Computed values

NdMn6Ge6 [P6/mmm]; DFT-r2SCAN (remark: 4f moments left out; the magnetic order is undecided); total magnetic moment per atom 0.00 μ_B/atom
RbTbSe2 [R-3m]; DFT-PBE (remark: 4f moments left out); total magnetic moment per atom 0.00 μ_B/atom
TiSiAs [C2/m]; r2SCAN+rVV10; ΔE_f -0.52 eV per atom
Cs9I4Cl5 [I4/mmm]; DFT-PBE; density 2.09 g/cc; formation energy ΔE_cp relative to the most competing phases 67 meV atom⁻¹; crystal binding energy relative to isolated atoms 2.79 eV per atom